DD-PBE0 on HSE06 geometries predicts that a pair made of Hf-site Zr and Hf-site Y in m-HfO2 (charge 0, spin 1/2, about C1 symmetry, nucleus: O with 1 Zr at 1.99 Å, 1 Hf at 2.10 Å and 1 Y at 2.16 Å, 2.9 Å from the atom with the most spin) has a ¹⁷O isotropic hyperfine coupling constant of -4.64 MHz, a ¹⁷O anisotropic HFCC A_aniso (A∥ = A_iso + 2A_aniso) of -4.49 MHz, a ¹⁷O quadrupolar coupling constant CQ of -0.92 MHz and an integrated spin magnetization in the atom's Voronoi volume of 0.025 electrons.

PBEsol on HSE06 geometries predicts that Mn on Al's site in α-Al2O3 (space group R-3c) (charge 0, spin 2, about C1 symmetry, nucleus: O with 3 Al at 1.87 to 2.00 Å and 1 Mn at 1.88 Å, 1.88 Å from the atom with the most spin) has a ¹⁷O isotropic hyperfine coupling constant of 1.19 MHz, a ¹⁷O anisotropic HFCC A_aniso (A∥ = A_iso + 2A_aniso) of 2.20 MHz and an integrated spin magnetization in the atom's Voronoi volume of 0.038 electrons.

PBEsol on HSE06 geometries gives a pair made of Zr-site Nb and O-site Cl in m-O2Zr (charge 0, spin 1, on the O site with 3 Zr at a mean 2.09 Å, about C1 symmetry, nucleus: O with 1 Nb at 2.11 Å and 3 Zr at 2.14 to 2.26 Å, 2.11 Å from the atom with the most spin) a ¹⁷O isotropic hyperfine coupling constant of 0.99 MHz, a ¹⁷O anisotropic HFCC A_aniso (A∥ = A_iso + 2A_aniso) of -2.97 MHz, a ¹⁷O quadrupolar coupling constant CQ of -1.03 MHz and an integrated spin magnetization in the atom's Voronoi volume of 0.084 electrons.